monoclinic Ca₃₆N₁₁HTe₁₈ (C2) was studied in r²SCAN, where its bulk modulus equals 48 GPa. Li2WO4·H2O (Ama2) was studied in HSE06, where its theoretical lowest direct bandgap equals 6.93 eV and its theoretical energy gap including spin-orbit interaction equals 6.85 eV. tetragonal PdSe (P4₂/m) was studied in r2SCAN+rVV10, where its enthalpy of formation equals -0.38 eV/atom. The (001) surface of BaCu4O4 (P4/nbm) was studied in r²SCAN, where its surface energy equals 0.60 J/m^2.